Calculations on Sr2ZnO3 (Pnma) (-1% biaxial strain in the (100) plane) with PBE0 yield a calculated electronic band gap of 5.11 eV.